Simulation summary

When an isolated slab with 8 metal-atom layers built from bulk antipolar Pbca HfO2 in the (011) orientation (H2O adsorbed on both surfaces at 6 per 72 Å² each, indexed to lattice parameters 10.0, 5.2 and 5.0 Å) is calculated with r2SCAN+rVV10 (remark: not checked against measurements), the average Bader charge of surface H2O not bonded to any cation is -0.01 e, the mean surface M–(μ_1-H2O) distance is 2.27 Å and the mean Bader charge qB of surface H2O ligands bound to 1 metal centre is 0.02 e.